Q: What does r2SCANh give for Ta3O8 in Pmma, No. 51?
A: The calculated VBM–CBM gap is 0.0 eV.